reaction HI* + O* → OH* + I* on Ni/Si-terminated NiSi(010) (axes b < a < c); harmonic transition-state theory on RPBE//rev-vdW-DF2; log10 of the backward rate constant in s⁻¹ (300 °C, per site at unit coverages) 2.7
Al(CH3)2Br* → Al(CH3)2* + Br* on W(110); harmonic transition-state theory on rev-vdW-DF2 (remark: this method missed its lab check on barriers; no saddle was found on the path; a reactant or product has no intact minimum); log10 of the backward rate constant in s⁻¹ (300 °C, per site at unit coverages) 11.3
SiBr3I(a) → SiBr2I(a) + Br(a) on the Si-terminated (112) face of the tetragonal polymorph of WSi2; harmonic transition-state theory on rev-vdW-DF2 (remark: this method missed its lab check on barriers; the barrier may be far too high, as the path may not begin at the reactant's lowest pose; the saddle is mainly another motion than the bond's breaking); log10 of the backward rate constant in s⁻¹ (300 °C, per site at unit coverages) -3.5; log10 of the reaction probability per collision from the gas (300 °C) -0.7
dissociation of H from adsorbed AlH3(N(CH3)3), leaving AlH2(N(CH3)3)* with H* also adsorbed, at Co(0001); harmonic transition-state theory on optB88-vdW//rev-vdW-DF2 (remark: the same calculation in rev-vdW-DF2 missed its lab check on barriers; it probably has a faster way to split); log10 of the backward rate constant in s⁻¹ (300 °C, per site at unit coverages) 12.1; log10 of the reaction probability per collision from the gas (300 °C) 0.0
surface reaction AlH(CH3)2Cl_ads → AlH(CH3)Cl_ads + CH3_ads at the Al-terminated (001) surface of θ-CuAl2; harmonic transition-state theory on r2SCAN+rVV10//rev-vdW-DF2 (remark: the same calculation in rev-vdW-DF2 missed its lab check on barriers); log10 of the backward rate constant in s⁻¹ (300 °C, per site at unit coverages) 7.2
surface reaction SiI2OCH3_ads → CH3O_ads + SiI2_ads on NbSi2(10-12), Si termination; harmonic transition-state theory on optB88-vdW//rev-vdW-DF2 (remark: the same calculation in rev-vdW-DF2 missed its lab check on barriers; the surface itself rearranges); log10 of the backward rate constant in s⁻¹ (300 °C, per site at unit coverages) 9.3
the reaction Si2H6* → 2 SiH3* on Si-terminated ZrSi2(021) (axes c < a < b); harmonic transition-state theory on optB88-vdW//rev-vdW-DF2 (remark: the same calculation in rev-vdW-DF2 missed its lab check on barriers; DFT didn't follow the whole path); log10 of the backward rate constant in s⁻¹ (300 °C, per site at unit coverages) -3.0; log10 of the reaction probability per collision from the gas (300 °C) -0.5
SiH3OCH3(ads) → SiH2OCH3(ads) + H(ads) on Si-terminated TaSi2(10-12); harmonic transition-state theory on r2SCAN+rVV10//rev-vdW-DF2 (remark: the same calculation in rev-vdW-DF2 missed its lab check on barriers; the surface itself rearranges); log10 of the backward rate constant in s⁻¹ (300 °C, per site at unit coverages) 7.6
the reaction Ru(PhEt)(chd)* → Ru(PhEt)* + chd* on Ru(10-15), PhEt: ethylbenzene, chd: 1,3-cyclohexadiene; harmonic transition-state theory on r2SCAN+rVV10//rev-vdW-DF2 (remark: the same calculation in rev-vdW-DF2 missed its lab check on barriers); log10 of the backward rate constant in s⁻¹ (300 °C, per site at unit coverages) 0.4; log10 of the reaction probability per collision from the gas (300 °C) 0.0
dissociation of adsorbed CH3CH2CH3 into CH3CHCH3* and H* on Si-terminated C54 TiSi2(111); harmonic transition-state theory on RPBE//rev-vdW-DF2; log10 of the backward rate constant in s⁻¹ (300 °C, per site at unit coverages) 1.7; log10 of the reaction probability per collision from the gas (300 °C) -20.2
CH3OH(ads) → CH2OH(ads) + H(ads) on Rh(111) at a CO precoverage of 9.9 nm⁻², supercell area of 1.01 nm²; harmonic transition-state theory on RPBE//rev-vdW-DF2 (remark: the barrier may be too high, as the path starts above the reactants' lowest state); log10 of the backward rate constant in s⁻¹ (300 °C, per site at unit coverages) 12.3
AlH3I(ads) → AlH2I(ads) + H(ads) on Al3Sc(111) with mixed Al/Sc termination; harmonic transition-state theory on RPBE//rev-vdW-DF2 (remark: the saddle has no imaginary mode on a rigid slab); log10 of the backward rate constant in s⁻¹ (300 °C, per site at unit coverages) 7.6